First-principles data

* cubic LiBaGaF6 (F-43m, No. 216): DFT-PBE crystal density 4.22 g/cm³, ΔE vs. competing phases 22 meV per atom, atomisation energy per atom 4.58 eV per atom
* tetragonal TiTaO4 (I-4m2, No. 119): DFT-r2SCAN crystal density 6.49 g/cm³, atomisation energy per atom 7.10 eV per atom, D(E_F) 0.26 per eV per atom
* tetragonal MgV4O5 (I4/m, No. 87): DFT-r2SCAN crystal density 5.25 g/cm³, ΔE vs. competing phases 34 meV per atom, atomisation energy per atom 5.82 eV per atom
* tetragonal NdOs2P2 (I4/mmm, No. 139): DFT-r2SCAN crystal density 11.33 g/cm³, ΔE vs. competing phases 69 meV per atom, D(E_F) 0.37 per eV per atom
* orthorhombic KWF6 (Imm2, No. 44): r2SCAN+U crystal density 4.07 g/cm³, ΔE vs. competing phases 49 meV per atom
* Li3Co2(PO4)(P2O7) (P1): r2SCAN+U crystal density 3.20 g/cm³, ΔE vs. competing phases 44 meV per atom
* orthorhombic Re2CoOs4Ir (Amm2, No. 38): DFT-r2SCAN crystal density 20.97 g/cm³, ΔE vs. competing phases 33 meV per atom, atomisation energy per atom 7.49 eV per atom, D(E_F) 0.54 per eV per atom
* monoclinic Pb29O50 (Pm, No. 6), no spin: r2SCAN+rVV10 crystal density 8.56 g/cm³, atomisation energy per atom 3.98 eV per atom
* Ba2BC3N3 (P-1): DFT-r2SCAN crystal density 4.15 g/cm³, ΔE vs. competing phases 241 meV per atom, atomisation energy per atom 5.86 eV per atom
* monoclinic PbTaO4 (P2/c, No. 13): r2SCAN+rVV10 crystal density 9.37 g/cm³, ΔE vs. competing phases 80 meV per atom, atomisation energy per atom 6.09 eV per atom
* hexagonal NaSrAs (P-62m, No. 189): DFT-r2SCAN crystal density 3.80 g/cm³, ΔE vs. competing phases -74 meV per atom, atomisation energy per atom 2.98 eV per atom
* Ag2PbO2 (C2/c): DFT-r2SCAN crystal density 8.55 g/cm³, ΔE vs. competing phases -11 meV per atom, atomisation energy per atom 3.48 eV per atom
* orthorhombic CoOs3Al5 (Cmcm, No. 63): DFT-r2SCAN crystal density 10.68 g/cm³, ΔE vs. competing phases 39 meV per atom, atomisation energy per atom 5.73 eV per atom, D(E_F) 0.40 per eV per atom
* monoclinic Nb2SCl3 (C2/m, No. 12): DFT-r2SCAN crystal density 3.95 g/cm³, atomisation energy per atom 4.67 eV per atom
* Ce2LuCo6 (P-3m1), no spin: DFT-PBE crystal density 10.19 g/cm³, atomisation energy per atom 5.01 eV per atom, D(E_F) 1.51 per eV per atom
* monoclinic Tl2PtI5Cl (Pc, No. 7): r2SCAN+rVV10 crystal density 6.84 g/cm³, ΔE vs. competing phases 9 meV per atom, atomisation energy per atom 2.70 eV per atom
* monoclinic GeTaS3 (P21/m, No. 11): r2SCAN+rVV10 crystal density 5.69 g/cm³, ΔE vs. competing phases 47 meV per atom, atomisation energy per atom 5.13 eV per atom, D(E_F) 0.37 per eV per atom
* tetragonal ErScSb (P4/nmm, No. 129): DFT-PBE crystal density 7.31 g/cm³, ΔE vs. competing phases -50 meV per atom, D(E_F) 0.73 per eV per atom
* hexagonal YFe2Co3 (P6/mmm, No. 191): DFT-PBE crystal density 7.38 g/cm³, atomisation energy per atom 4.99 eV per atom, D(E_F) 0.63 per eV per atom
* orthorhombic Rb2HgBr4 (Pbam, No. 55): r2SCAN+rVV10 crystal density 4.62 g/cm³, ΔE vs. competing phases 26 meV per atom, atomisation energy per atom 2.56 eV per atom
* hexagonal CaHg3 (P63/mmc, No. 194): DFT-r2SCAN crystal density 10.88 g/cm³, ΔE vs. competing phases -36 meV per atom, D(E_F) 0.38 per eV per atom
* monoclinic Li3OsO4 (P2/c, No. 13): DFT-r2SCAN crystal density 6.33 g/cm³, atomisation energy per atom 4.82 eV per atom
* cubic Ba2AlSbO6 (Fm-3m, No. 225): DFT-r2SCAN crystal density 6.81 g/cm³, ΔE vs. competing phases 6 meV per atom, atomisation energy per atom 5.43 eV per atom
* TlS (P63/mmc): r2SCAN+rVV10 crystal density 7.09 g/cm³, ΔE vs. competing phases 59 meV per atom, atomisation energy per atom 2.99 eV per atom [observed: TlS (tetragonal, I4/mcm): density 7.62 g/cm³]